amorphous SiO2 with 4.1 OH per nm², reaction O-H* + Hf(MeCp)2Me(OMe) → O-Hf(MeCp)2(OMe)* + CH4 (Hf(MeCp)2Me(OMe) = methoxo(methyl)bis(methylcyclopentadienyl)hafnium) at a full inhibitor layer of butylphosphonic acid (bound by BuPO3H2 + OH* → PC4H10O3* + H2O; 3.4 per nm²), less one molecule per cell,, 1.45 nm² cell, gas at 10 Pa by transition-state theory on HSE06-D3(BJ)//r2SCAN+rVV10 (remark: not checked against measurements; a spectator ligand has slipped on or left its metal; one patch of a glass that a learned potential made; the slab has a lower form; with estimated vibrations) → log10[k(250 °C)/s⁻¹] for the adsorbed precursor state reacting -2.9
amorphous Al2O3 with 7.2 OH per nm², reaction Mo(CO)6 → Mo(CO)5* + CO at a full inhibitor layer of acetylacetone (enol) (bound by Hacac + OH* → C5H7O2* + H2O; 3.6 per nm²), 1.11 nm² cell, gas at 10 Pa by transition-state theory on HSE06-D3(BJ)//r2SCAN+rVV10 (remark: not checked against measurements; a surface atom is drawn up, over an unknown barrier; an unconfirmed saddle; one patch of a glass that a learned potential made; the slab has a lower form; with estimated vibrations) → log10[k(250 °C)/s⁻¹] for the adsorbed precursor state reacting -7.0
F/NH-terminated amorphous Si3N4 (4.3 F nm⁻², 4.3 NH nm⁻²), reaction HfCl4 → HfCl3* + Cl* (opening one of the surface's Si-N bonds), 1.16 nm² cell, gas at 10 Pa by transition-state theory on optB88-vdW//r2SCAN+rVV10 (remark: r2SCAN+rVV10 missed its lab check on sticking probabilities; its edge-sharing tetrahedra may be unusually reactive; one patch of a glass that a learned potential made; the saddle covers only part of the step; the slab has a lower form; with estimated vibrations) → log10[k(250 °C)/s⁻¹] for the adsorbed precursor state reacting 0.9
amorphous HfO2 with 6.7 OH/nm², reaction C3H7Cl2Si* + H2O → C3H8Cl2OSi + H* at a full inhibitor layer of trichloro(propyl)silane (bound by Si(nPr)Cl3 + H* → SiC3H7Cl2* + HCl; 2.5 per nm²), 1.19 nm² cell, gas at 10 Pa by transition-state theory on optB88-vdW//r2SCAN+rVV10 (remark: r2SCAN+rVV10 missed its lab check on layers' densities and losses; a higher saddle may lie on the way; a lower path may exist; one patch of a glass that a learned potential made; other bonds change too; with estimated vibrations) → log10[k(250 °C)/s⁻¹] for the adsorbed precursor state reacting -2.9
clean Ru(0001) surface, reaction [C6H6N]* + Ru(PhEt)(Et-chd) → [C6H6N]Ru(PhEt)* + Et-chd (Ru(PhEt)(Et-chd) = (1-ethyl-1,4-cyclohexadiene)(ethylbenzene)ruthenium) at a full inhibitor layer of aniline (bound by aniline → C6H6N* + ½ H2; 1.9 per nm²), less one molecule per cell,, 1.57 nm² cell, gas at 10 Pa by transition-state theory on optB88-vdW//r2SCAN+rVV10 (remark: not checked against measurements; from a constrained structure, not a true saddle; with estimated vibrations) → log10[k(250 °C)/s⁻¹] for the adsorbed precursor state reacting -16.8